Computed values

Heusler ScPd2Al [No. 225], (110) face, 11.1 Å slab / r2SCAN+SOC / density of states within about 0.2 eV of the Fermi energy: 0.568 states/eV per atom